Calculated properties

Compound & Symmetry & System & Functional & Remark & Result & lab value \\
\hline
Cu$_{3}$Ni$_{2}$Co$_{2}$ & Imm2 & - & DFT-PBEsol & - & atomic volume 10.8 Å³ per atom & - \\
VTa$_{2}$HfO$_{8}$ & C222 & at a pressure of 3 GPa & DFT-r2SCAN & - & net spin moment 0.23 μB per atom & - \\
TaYO$_{4}$ & P-4m2 & at a pressure of 7.5 GPa & GLLB-SC & - & calculated band gap 4.63 eV & TaYO4 (phase not stated) at ambient pressure: optical gap = 5.0 eV (luminescence excitation spectrum) \\
CClF$_{3}$ & Cmc2$_{1}$ & - & HSE12 & - & calculated smallest direct gap 9.196 eV & - \\
AlTa & Pm-3m & - & DFT-HSE06 & - & DOS within ~0.2 eV of E$_{F}$ 0.812 states/eV per atom & - \\
FeNi$_{2}$ & P2/m & [010], [001] shear strain component = +5.4% & DFT-PBEsol & - & mean NN distance 2.411 Å; minimum first-shell distance around Ni 2.402 Å; longest Ni bond length in the first coordination shell 2.542 Å & - \\
UNI & P4/nmm & - & DFT (LDA) & - & net spin moment 0.67 μB per atom & - \\
Mg2GeSe4 & Fd-3m & +0.75% biaxial strain in the (001) plane & LC-ωPBE & - & atomic volume 22.1 Å³ per atom & - \\
RhPtW$_{6}$ & P4/mmm & at a pressure of 3 GPa & DFT-r2SCAN & - & DOS within ~0.2 eV of E$_{F}$ 0.833 states/eV per atom & - \\
TlPd$_{2}$La$_{2}$ & P4/mbm & - & DFT-PBEsol & doubtful & DOS within ~0.2 eV of E$_{F}$ 0.557 states/eV per atom & - \\
WCl3Br & C2/m & at 1.5 GPa & PBE0 & - & calculated band gap 1.69 eV & - \\
MnNiSrGe$_{2}$ & I-4m2 & biaxial ε$_{∥}$ = -0.5%, (110) plane & GAM & doubtful & strain energy 0.569 meV atom⁻¹; direction-averaged in-plane stress σ$_{ip}$ (positive for tension) -0.615 GPa & - \\
Fe9Co2Pd & P4/mmm & - & SevenNet-0 (machine-learned potential) & - & atomic volume 12.1 Å³ per atom & - \\
Tl$_{4}$C$_{2}$Te$_{5}$Se & C2 & - & DFT-PBEsol & doubtful: the gap is so narrow that the bands may be inverted & harmonic mean of the directional hole effective masses 0.508 mₑ & - \\
Mn$_{4}$Nb$_{2}$GeSi & P4/mmm & - & DFT-r2SCAN & doubtful: it relaxed to a cell whose proportions differ from the given one's by over 8% & net spin moment 1.30 μB per atom & - \\
ScSb$_{3}$Se$_{6}$ & R-3m & biaxial ε$_{∥}$ = +0.5%, (0001) plane & r2SCAN+rVV10 & - & (0001) out-of-plane strain -0.454 % & - \\